When Al(C2H5)Cl adsorbed on the (10-11) facet of Ni2Al3 with Al as the terminating layer is calculated with RPBE//rev-vdW-DF2 (remark: the same calculation in rev-vdW-DF2 missed its lab check), the formation energy referenced to solid Al and gas-phase CH4, HCl and H2 is -0.19 eV.